monoclinic N$_3$NbTa$_5$ (space group Cm), -1% (001) biaxial strain | r2SCAN | density of states within about 0.2 eV of the Fermi level 0.330 states/eV per atom | energy relative to the unstrained cell 4.270 meV/atom | mean in-plane stress, positive in tension -4.939 GPa